{"formula": "trigonal Ge3SSeTe(11-20) surface", "sg": "P3m1, no. 156", "case": "7.9 Å slab", "xc": "HSE", "remark": "doubtful: the cells may differ in a second way, such as a distortion that only some of them made, so their differences needn't come from the stated change", "calculated smallest valence-to-conduction band gap at the same k-point [eV]": 1.221}